| crystal | system | theory | remark | result |
|---|---|---|---|---|
| CH₂CHCHCH₂(a) → CH₂CHCHCH(a) + H(a) on HfN(100)-Hf/N | - | r2SCAN+rVV10//rev-vdW-DF2 | not checked against measurements | ΔEr (each adsorbed species calculated separately) 0.65 eV |
| bond cleavage in CH₃CH₂I* yielding C₂H₅* and I* on the (111) facet of Rh after preadsorption of 1.9 C5H4Et per nm² | A = 1.57 nm² | optB88-vdW//rev-vdW-DF2 | not checked against measurements | ΔEr (each adsorbed species calculated separately) -1.23 eV |
| Ti(0001) with 0.8 I/nm² on the terrace | etch step *TiI3 + *I → TiI4(g) (the Ti is an adatom, and takes I from the terrace), cell area 1.19 nm² | RPBE//r2SCAN+rVV10 | not checked against measurements; its electronic state is in doubt; r2SCAN+rVV10's magnetism here may be an artefact | reaction energy including product desorption 4.54 eV; energy change of the surface reaction up to the adsorbed products, without desorption 0.39 eV; energy to desorb the gaseous product 4.14 eV |
| otherwise clean 2×1 surface of fully strained Si₀.₅Ge₀.₅(001) on Si, in-plane strain −2.0% | reaction AsH* → As* + H* (decomposition of an adsorbed fragment; the group's H moves to a surface Si atom that is two bonds from its site) bridging the two atoms of one dimer (Si and Si), surface supercell of 2.36 nm² | RPBE//r2SCAN+rVV10 | not checked against measurements; one random arrangement of the alloy | net energy change on reaction, ΔE -0.08 eV |
| reaction TiCpCl3* → TiCpCl2* + Cl* on Si/Ti-terminated Ti5Si3(0001) | - | rev-vdW-DF2 | this method puts whole depositions too far uphill; the program warned about an electronic state; an adsorbate's ring lies on the surface, and has nearly left its metal | ΔEr (each adsorbed species calculated separately) -2.63 eV |
| fluorinated (1̄11) surface of monoclinic ZrO₂ with 18.0 F atoms per nm² | ligand transfer F* + BCl3 → Cl* + BFCl2, which hands Cl to a top Zr atom (originally bonded to 5 F and 3 O; already with 1 Cl in place of as many F), cell area 1.33 nm² | ωB97M-V//r2SCAN+rVV10 | not checked against measurements; a surface atom is also pulled from its site; the starting surface has a lower form; the surface is metastable, as it has a lower form | energy of reaction from the isolated reactants to the adsorbed products, without desorption -0.08 eV |
| I stripping from SiI₃N(C(CH₃)(NCH(CH₃)₂))(CH(CH₃)₂)* to SiI₂N(C(CH₃)(NCH(CH₃)₂))(CH(CH₃)₂)* + I* on NiSi(010) with Ni/Si termination (axes b < a < c) | - | rev-vdW-DF2 | not checked against measurements; the surface itself rearranges; a lower, chelated state may have been missed | ΔEr (each adsorbed species calculated separately) -2.28 eV |
| Ta(CH₃O)₄(NH₃)* → Ta(CH₃OH)(CH₃O)₃(NH₂)* on the N-terminated ε-TaN(101̄1) surface | - | optB88-vdW//rev-vdW-DF2 | this method puts whole depositions too far uphill | ΔEr (each adsorbed species calculated separately) 0.49 eV |
| decomposition of adsorbed COH to adsorbed OH and adsorbed atomic carbon on the Ir(100) surface | - | r2SCAN+rVV10//rev-vdW-DF2 | not checked against measurements | ΔEr (each adsorbed species calculated separately) -0.30 eV |
| clean rutile TiO₂(110) surface | etch step *OH + *OH → *O + H2O(g) (H2O forming from OH and a neighbouring OH; once the site has reacted with 2 HCl), cell area 1.15 nm² | ωB97M-V//r2SCAN+rVV10 | not checked against measurements; other bonds change too; sensitive to the slab's thickness; the initial surface may have a lower form | ΔE_rxn (separated products, best site found) 1.60 eV |
| amorphous SiO₂ with a surface OH density of 4.1 nm⁻² | reaction O-H* + O-Al(OiPr)2* → (O)2Al(OiPr)* + iPrOH (later ligand exchange; following O-H* + Al(OiPr)3 → O-Al(OiPr)2* + iPrOH; the grafted Al is bonded to one O and one OH of the surface), simulation cell of area 1.45 nm² | HSE06-D3(BJ)//r2SCAN+rVV10 | not checked against measurements; one patch of a glass that a learned potential made | reaction energy to the separated products 1.72 eV; energy of reaction to the separated products at the best site found 1.46 eV; energy of reaction to the adsorbed products, without desorption -0.19 eV; energy of desorption of the volatile reaction product 1.91 eV |
| F-terminated Ge(100)-(2×1), one F per dimer atom | etch step (*Ge)GeF3 + Br(g) → *Ge• + GeBrF3(g) (Br• breaking the last Ge-Ge back bond; once the site has reacted with 2 F2), cell area 1.28 nm² | rev-vdW-DF2//r2SCAN+rVV10 | not checked against measurements; other bonds change too; without the halogen atom's spin-orbit coupling | net reaction energy including product desorption, relative to the separated reactants -1.23 eV; energy of reaction from the isolated reactants to the adsorbed products, without desorption -1.75 eV |
| CH₂CCH₂* → CH₂CCH* + H* on Al/Cu-terminated η2-CuAl(001) (axes b < c < a) | - | r2SCAN+rVV10//rev-vdW-DF2 | not checked against measurements | ΔEr (each adsorbed species calculated separately) 0.89 eV |
| the reaction SiBr2N(CH3)2* → N(CH3)2* + SiBr2* on Si-terminated HfSi(210) (axes b < c < a) | - | r2SCAN+rVV10//rev-vdW-DF2 | not checked against measurements; a bond is so stretched that an adsorbate may be little more than its pieces | ΔEr (each adsorbed species calculated separately) -0.06 eV |
| B-doped silica glass with B/Si = 4/15 (simulated as Si₃₀B₈O₇₂) | reaction Si-O + NH3 → Si-NH2 + H-O of one molecule with one Si-O bond, a single typical 1.61 Å bond between the attacked Si (bound to 4 O) and the leaving O (bound to 2 Si, bond angle 148°) | PBE0-D3(BJ) on r2SCAN+rVV10 geometries | the same calculation in r2SCAN+rVV10 missed its lab check on reaction energies; the glass is a bond-switching model | ΔE_rxn (vs. free molecule + empty glass, negative = favourable) 1.16 eV |
| β-Si₃N₄(0001) (NH₂: 6.0/nm², NH: 6.0/nm²) | reaction N-H* + N-Ti(NMe2)3* → (N)2Ti(NMe2)2* + HNMe2 (later ligand exchange; following N-H* + Ti(NMe2)4 → N-Ti(NMe2)3* + HNMe2; the grafted Ti is bonded to one NH of the surface), simulation cell of area 1.50 nm² | HSE06-D3(BJ)//r2SCAN+rVV10 | not checked against measurements | energy of reaction to the separated products at the best site found 0.49 eV |
| 4H-SiC(0001) surface with each topmost Si atom terminated by one H atom | etch step (*C)SiH3 → *CH + SiH2(g) (SiH2 leaving; once the site has reacted with 2 H2), in-plane cell area of 0.98 nm² | r2SCAN+rVV10 | this method missed its lab check on desorption; may include the relief of strain in an etched pit; on the hexagonally stacked one of this polytype's two terraces | ΔE_rxn (to separated products) 1.46 eV |
| SiH₂Cl₂* dissociation into SiHCl₂* and H* on Si-terminated CoSi₂(111) with 5.4 preadsorbed Co atoms per nm² | A = 1.12 nm² | optB88-vdW//rev-vdW-DF2 | not checked against measurements; an adsorbed state may be short-lived; it may split as it lands | ΔEr (each adsorbed species calculated separately) 0.04 eV |
| formation of 2 H* from surface-bound H₂ on the (321) facet of Mo with C₆H₆ already adsorbed at an areal density of 1.8 nm⁻² | A = 1.67 nm² | RPBE//rev-vdW-DF2 | not checked against measurements; it may split as it lands | ΔEr (each adsorbed species calculated separately) -1.19 eV |
| uncovered amorphous Al₂O₃ surface | ligand transfer O* + NbCl5 → O-NbCl4* + Cl*, which hands Cl to a top Al atom (originally bonded to 3 O), cell area 1.11 nm² | HSE06-D3(BJ)//r2SCAN+rVV10 | not checked against measurements; a halogen has also taken the site of a surface O; one patch of a glass that a learned potential made | energy change of reaction from isolated reactants to product, best site found -3.39 eV |
| reaction Al(N(CH3)2)(Me-amd)* → Al(N(CH3)2)* + Me-amd* on Al-terminated NiAl(100) | Me-amd: N,N'-dimethylacetamidinate | r2SCAN+rVV10//rev-vdW-DF2 | this method puts whole depositions too far uphill | ΔEr (each adsorbed species calculated separately) -0.08 eV |
| Si(110) with one F on each top Si atom | etch step (*Si)(*SiF)SiF2 + Cl(g) → (*Si)SiClF2 + *SiF• (Cl• breaking the Si-Si chain bond; once the site has reacted with 1 F2), cell area 1.25 nm² | HSE06-D3(BJ)//r2SCAN+rVV10 | not checked against measurements; without the halogen atom's spin-orbit coupling | ΔE_rxn (separated reactants → product) -1.79 eV |
| hydroxylated rutile SnO₂(110) with terminal OH at 4.7 nm⁻² and bridging OH at 4.7 nm⁻² | reaction O-ZnEt* + H2O → O-Zn(OH)* + C2H6 (co-reactant's ligand exchange; following O-H* + ZnEt2 → O-ZnEt* + C2H6; the grafted Zn is bonded to one O and one OH of the surface), surface supercell of 1.29 nm² | HSE06-D3(BJ)//r2SCAN+rVV10 | not checked against measurements; other bonds change too; sensitive to the slab's thickness | overall reaction energy, from separated reactants to separated products -0.89 eV; energy of reaction from isolated reactants to adsorbed products, before any product desorbs -1.31 eV; desorption energy of the volatile product 0.42 eV |
| amorphous phase of WO₃ | reaction W-O + HCl → W-Cl + H-O of one molecule with one W-O bond, single site chosen for a low-energy product: bond length 1.76 Å, W under attack with 5 O neighbors, departing O with 2 W neighbors and a bond angle of 126° | r2SCAN on r2SCAN+rVV10 geometries | the same calculation in r2SCAN+rVV10 missed its lab check on reaction energies; a learned potential made the glass; its cells are open ones, with large voids; the search is unsure in glasses with a metal; the molecule splits at another bond first | ΔE_rxn (vs. free molecule + empty glass, negative = favourable) -1.05 eV |